Computed values

1. tetragonal VPd [P4/nmm]: LDA (remark: doubtful) ⟨v$_{F}$⟩ 2.786 10⁵ m/s
2. L12 FePd$_{3}$ [Pm$\bar{3}$m]: r2SCAN (remark: doubtful) ⟨v$_{F}$⟩ 3.745 10⁵ m/s
3. tetragonal Y$_{2}$PtAg [P4/mmm]: SCAN+rVV10 ⟨v$_{F}$⟩ 6.624 10⁵ m/s
4. HgBi2 [P-3m1]: OFR2 (remark: doubtful) ⟨v$_{F}$⟩ 6.466 10⁵ m/s
5. cubic Co$_{2}$ZnSi [Fm$\bar{3}$m]: PBEsol ⟨v$_{F}$⟩ 2.693 10⁵ m/s, G$_{Hill}$ 79.32 GPa, E$_{VRH}$ 213.1 GPa, second-order elastic constant C$_{11}$ 283.8 GPa, second-order elastic constant C$_{12}$ 198.5 GPa, second-order elastic constant C$_{44}$ 120.0 GPa
6. NiAgF2 [R-3m]: AM05 ⟨v$_{F}$⟩ 2.213 10⁵ m/s, largest local magnetic moment (spin contribution) 1.579 μ_B
7. L10 AuCu: r2SCAN+SOC (remark: doubtful) ⟨v$_{F}$⟩ 9.433 10⁵ m/s
8. γ-ZrH: r2SCAN (remark: doubtful) ⟨v$_{F}$⟩ 3.455 10⁵ m/s
9. tetragonal HfZr$_{2}$Ag [P4/mmm]: HSE06 (remark: doubtful) ⟨v$_{F}$⟩ 3.001 10⁵ m/s
10. cubic YScInAl [F$\bar{4}$3m]: r2SCAN (remark: doubtful) ⟨v$_{F}$⟩ 3.359 10⁵ m/s
11. tetragonal Ca$_{2}$AuGa [P4/mmm]: r2SCAN (remark: doubtful) ⟨v$_{F}$⟩ 5.807 10⁵ m/s
12. rhombohedral KErTe$_{2}$ [R$\bar{3}$m]: BEEF-vdW ⟨v$_{F}$⟩ 0.547 10⁵ m/s, spin polarisation near the Fermi level -87.19 %, largest local magnetic moment (spin contribution) 2.597 μ_B
13. rhombohedral KPrTe$_{2}$ [R$\bar{3}$m]: PBEsol ⟨v$_{F}$⟩ 0.456 10⁵ m/s, spin polarisation near the Fermi level 100 %, largest local magnetic moment (spin contribution) 2.082 μ_B
14. rhombohedral La$_{2}$IrAg [R$\bar{3}$m]: HISS ⟨v$_{F}$⟩ 4.866 10⁵ m/s
15. rhombohedral BaPt$_{3}$ [R$\bar{3}$m]: HSE12s (remark: doubtful) ⟨v$_{F}$⟩ 7.103 10⁵ m/s
16. tetragonal TiPtNiZn [I$\bar{4}$m2]: r2SCAN ⟨v$_{F}$⟩ 1.907 10⁵ m/s